Computed values

the gas-phase dissociative ionization e⁻ + ZrH4 → ZrH3⁺ + H + 2 e⁻; B2GP-PLYP-D3(BJ)//ωB97X-D3(BJ) (remark: not checked against measurements); thermodynamic threshold energy at 0 K 10.43 eV
h-boron nitride (space group #194), W dopant on a B site; r2SCAN+rVV10; distance between W and its nearest neighbor N in the -1 charge state 1.96 Å; W displacement from the ideal lattice site, charge state -1 1.47 Å; distance between W and its nearest neighbor N in the -2 charge state 2.02 Å; W displacement from the ideal lattice site, charge state -2 1.50 Å
amorphous HfO2 with 6.7 OH per 100 Å² of surface, reaction O-H* + MoO2Cl2 → O-MoO2Cl* + HCl at a full inhibitor layer of (dimethylamino)trimethylsilane (bound by SiMe3(NMe2) + H* → SiC3H9* + C2H7N; 2.5 per nm²), less one molecule per cell,, surface cell area 1.19 nm², p = 10 Pa; transition-state theory on rev-vdW-DF2//r2SCAN+rVV10 (remark: not checked against measurements; one patch of a glass that a learned potential made; with estimated vibrations); Arrhenius activation energy referenced to the adsorbed state at 400 °C 0.68 eV; log10[k(400 °C)/s⁻¹] for the adsorbed precursor state reacting 8.1; log10 kr (reverse reaction, kr in s⁻¹) at 400 °C 9.4; log10 of the reactive sticking coefficient at 400 °C -1.6
AgNbO3 with the perovskite structure, sp. gr. P21/c, zero-stress lattice held fixed, one domain at 0 K, pseudocubic a, b, c from shortest to longest; LDA (remark: the same calculation in r2SCAN+rVV10 missed its lab check); static dielectric constant ε0 in the a direction 81.1; static εr along b 81.1; c-axis static κ 41.9
amorphous indium-zinc oxide (1:1 In:Zn), In atom (neighbours O at 2.06, 2.08 and 2.23 Å; nearest metal In at 3.13 Å; 1.88 Å from the defect) with the most spin in its sphere at an O vacancy (charge +1; the missing O was bonded to 3 In; nearest metals In at 1.9 Å, In at 2.1 Å, In at 2.7 Å, Zn at 3.0 Å and Zn at 3.3 Å); r2SCAN (remark: a learned potential made the glass; this form is never the stable one in HSE06); local s spin magnetization inside the PAW sphere 0.065 electrons; α minus β p-electron population in the atom's PAW sphere 0.069 electrons; net spin of d character in the atom's projector augmented-wave sphere 0.005 electrons
reaction MoHCp(CO)3(g) + 1/2 (CH3)2NNH2(g) → Mo(s) + CpH(g) + 1/4 CH2CHCCH(g) + 1/2 CH3NCH2(g) + 3/2 CO2(g) + 1/2 HCN(g); rev-vdW-DF2 (remark: this method missed its lab check, putting depositions too far uphill); reaction energy from total electronic energies 0.78 eV; reaction free energy at 200 °C with each gas at 1 bar -0.78 eV; reaction free energy at 300 °C with each gas at 1 bar -1.09 eV; reaction free energy at 400 °C with each gas at 1 bar -1.40 eV
near-interface Si vacancy at SiO2 on Si(001) (model 3), Si side of interface 2, 4.8 Å in, site bound to 4 Si; TASK (remark: one site in one model; a nearby site is lower; a lower state of another sort isn't counted; the defect moves or rebonds away from this site; not converged with the cell's size; the same calculation in HSE06 missed its lab check); effective correlation energy U (negative for negative-U behavior), charge state 0 0.43 eV
Al7BN8 (space group #8), C dopant on a B site, ordered alloy, under the most favorable growth conditions for the defect, Δμ_C = 0 eV and Δμ_B = -1.72 eV relative to the elemental phases; r2SCAN with HSE06 band edges (remark: the host itself is unstable; the chemical potentials are unsure; not checked against measurements); defect formation energy at the valence band maximum (q = +1) 0.23 eV; defect formation energy at the valence band maximum (q = 0) 3.33 eV; defect formation energy at the valence band maximum (q = -1) 7.34 eV; ΔHf (EF = E_VBM + Eg/2) 2.77 eV
H2S adsorbed on bare monoclinic ZrO2(001), coverage 0.93 per nm², reacted: split into SH (on Zr) and H (on O), 1 S-H bond opened; RPBE-D3//r2SCAN+rVV10 (remark: not checked against measurements; the surface is metastable, as it has a lower form; other products may be lower); reactive adsorption energy relative to the gas-phase molecule (negative = exothermic) -1.68 eV
clean α-Al2O3(0001) surface, C atom (in C2H3O2; bonded to 2 O and C) of reacted acetic acid (split into C2H3O2 (on Al) and H (on O)), surface coverage 0.73 nm⁻²; r2SCAN on r2SCAN+rVV10 geometries (remark: other products may be lower; less sure, as electrons probably drifted into a level that the hole pulls down); QTAIM charge of C in the presence of the core hole, including the hole's charge 0.48 e; adsorbate Bader electron gain in the core-hole state (overstates charge transfer) 0.24
Hf (space group P63/mmc), Ru migration by the interstitial mechanism; RPBE on r2SCAN geometries (remark: not checked against measurements; a lower path may be missing; activation energies built on it missed their lab check); migration barrier Em (∥ [001]) 0.32 eV; migration barrier in all three dimensions 0.37 eV
F_O defect in a-In-Ga-Zn-O with a cation ratio of In:Ga:Zn = 2:1:3, O site, originally CN = 3 with r(O–Zn) = 1.88, 1.92 Å and r(O–In) = 2.04 Å; HISS (remark: a learned potential made the glass; not checked against measurements; one site in one model); trap depth Ec − Et (+/−) -0.48 eV
Si(001)-(2×1):H surface, gain peak (mostly the Si-H stretch of SiH bonded to three Si) in the infrared difference spectrum (after less before, reacting groups only, field normal to the surface, 20 cm-1 line width) of the step BH3(g) + H* → BH2* + H2(g) (at a surface Ge atom next to Si), lateral cell size 2.4 nm²; r2SCAN+rVV10 (remark: the product may have lower forms); harmonic normal-mode frequency 2187 cm⁻¹
Co at the symmetric Σ7 (21-30)[0001] tilt GB in hexagonal close-packed Ru, substitutional (Ru replaced), solute loading 1.64 atoms per nm²; r2SCAN + Landauer transport (remark: this method missed its lab check on pure metals' clean boundaries; what a magnetic solute adds depends strongly on the functional; the functionals differ on the solute's moment; may not be converged); specific resistance for spin-up electrons 1.17 fΩ m²; spin-down channel area-specific resistance 1.19 fΩ m²
amorphous Ta2O5 with 4.7×10¹⁴ OH/cm², reaction O-H* + Ti(OiPr)4 → O-Ti(OiPr)3* + iPrOH (first ligand exchange), 1.27 nm² slab cell; r2SCAN+rVV10 (remark: one patch of a glass that a learned potential made); ΔZPE‡ (transition state minus adsorbed state) -0.11 eV; ZPE(TS) − ZPE(separated reactants) -0.07 eV; ZPE correction to the adsorption energy of the unreacted adsorbed state 0.04 eV; zero-point correction to ΔE_rxn, from the separated reactants to the separated products 0.04 eV
gaseous ZrOI⁺, singlet, cation of: iodooxozirconium; ωB97X-D3(BJ); net Hirshfeld charge on the Zr atom 1.26 e; net Hirshfeld charge on the O atom -0.33 e; net Hirshfeld charge on the I atom 0.07 e